Simulation summary

Experimentally, Ta2O5 (β) has a formation enthalpy of -489 kcal/mol, or -3.029 eV/atom (powder, 298.15 K, combustion bomb calorimetry). rSCAN gives Ta2O5 (C2/m) (remark: doubtful: it includes the strain energy of another functional's geometry) a formation enthalpy of -2.9 eV atom⁻¹.
PBEsol gives Ge5SSe3Te (R3m) (remark: doubtful: it relaxed to a cell whose proportions differ from the given one's by over 8%; without LO-TO splitting) a highest optical phonon frequency at Γ of 234 cm⁻¹.
HSE06 gives Ti2Au2In3Ga (Fmmm) a volume per atom of 18 Å³ per atom.
PET-MAD-S 1.6 (machine-learned potential) gives GaHCl (I4/mmm) a formation enthalpy of -0.4 eV atom⁻¹.
PBEsol predicts that tetragonal KCdI₂Br (P4/mmm) has a volume per atom of 37 Å³ per atom.
Measurements on unstrained C (diamond, Fd-3m) find a smallest direct gap of 7.12 eV (natural diamond, onset of direct absorption, optical absorption). LDA gives C (Fd-3m) (+1.5% shear strain between [110] and [001]) a calculated lowest direct band-gap energy E_dir of 5.329 eV.
HSE06 predicts that tetragonal Ru₂IrNi₂Al₅ (P4mm) (under uniaxial strain of +3% in the [100] direction, other dimensions fixed) has an electronic density of states near the Fermi level (within about 0.2 eV) of 0.267 states/eV per atom.
r2SCAN+rVV10 predicts that rhombohedral CaBi₂S₄ (R3̄m) has a formation enthalpy of -1.1 eV atom⁻¹.